Calculated properties

With r²SCAN+rVV10 with HSE06 band edges, we obtain for a Se self-interstitial (Se_i) in orthorhombic MgZnSe2 (space group Pmn21) a unpaired electrons (charge +1) of 1, a unpaired electrons (charge 0) of 0.00 and a unpaired electrons (charge -1) of 1.
With DFT-r2SCAN, we obtain for the (110) face of cubic Cs2PtH6 (space group Fm-3m) (outermost layer 2 H, subsurface Cs2PtH2) a filled surface states above valence top of 0.29 eV and a tensile surface stress averaged over directions of 0.1 N/m.